Calculated properties

When TaTiCo2Pt2Al2 (P2/m, monoclinic) (2/2 superlattice) is calculated with DFT-r2SCAN, the Ti–neighbour distance averaged over the 12 closest atoms is 2.715 Å and the Ta–neighbour distance averaged over the 12 closest atoms is 2.732 Å.

We ran DFT-PBEsol on ScTiAu2 (P2/m) (2 + 2 superlattice) and found that its Ti–neighbour distance averaged over the 12 closest atoms is 2.917 Å and its Sc–neighbour distance averaged over the 12 closest atoms is 2.994 Å.